First-principles data

| Compound | Case | Theory | Remark | Result |
|---|---|---|---|---|
| Ru (0001), bare | reaction RuO4 → RuO3* + O* at a full inhibitor layer of ethanethiol (bound by EtSH → C2H5S* + ½ H2; 6.3 per nm²), 1.57 nm² cell, gas at 10 Pa | transition-state theory on r2SCAN+rVV10 | not checked against measurements; each molecule is taken to wait as the bound ion; from a constrained structure, not a true saddle; the inhibitors move aside, over an unknown barrier; the rate leaves out the wait in a deeper state, so may be far too fast; the top may be a constrained point on the way into the layer; with estimated vibrations | log10 of the reverse rate constant in s⁻¹ (250 °C) -10.5; log10 of the reaction probability per collision (250 °C) -0.5 |
| a-HfO2 with a surface OH coverage of 6.7 per nm² | reaction [C6H6N]* + MoCl5 → Cl* + [C6H6N]MoCl4 at a full inhibitor layer of aniline (bound by aniline + OH* → C6H6N* + H2O; 4.2 per nm²), 1.19 nm² cell, gas at 10 Pa | transition-state theory on optB88-vdW//r2SCAN+rVV10 | not checked against measurements; from a constrained structure, not a true saddle; one patch of a glass that a learned potential made; with estimated vibrations | log10 of the reverse rate constant in s⁻¹ (400 °C) -2.5; log10 of the reaction probability per collision (400 °C) -8.0 |